ωB97X-D3(BJ) gives the bimolecular oxidative-addition reaction between Rh(CH2CHCH2)(CO)2(g) and HCl(g) producing RhH(CH2CHCH2)Cl(CO)2(g) a Hirshfeld charge on the Rh in the first reactant of 0.16 e, a Cl-H distance (reacting bond in the second reactant) of 1.28 Å, a Cl-H Mayer bond order (reacting bond in the second reactant) of 0.99 and a Hirshfeld charge on the Cl in the second reactant of -0.13 e.
ωB97X-D3(BJ) gives the bimolecular oxidative-addition reaction between RhH(CO)3(g) and HCl(g) producing RhH2Cl(CO)3(g) a Hirshfeld charge on the Rh in the first reactant of 0.07 e, a Cl-H distance (reacting bond in the second reactant) of 1.28 Å, a Cl-H Mayer bond order (reacting bond in the second reactant) of 0.99 and a Hirshfeld charge on the Cl in the second reactant of -0.13 e.
ωB97X-D3(BJ) predicts that the gas-phase reaction Rh(acac) + SiH4 → RhH(SiH3)(acac) (acac: acetylacetonate) (remark: a ground state's spin is unsure) has a Hirshfeld charge on the Rh in the first reactant of 0.36 e.
ωB97X-D3(BJ) gives the bimolecular oxidative-addition reaction between RhCl(PF3)(g) and NH3(g) producing RhH(NH2)Cl(PF3)(g) a Hirshfeld charge on the Rh in the first reactant of 0.35 e, a N-H distance (reacting bond in the second reactant) of 1.01 Å, a N-H Mayer bond order (reacting bond in the second reactant) of 1.00 and a Hirshfeld charge on the N in the second reactant of -0.33 e.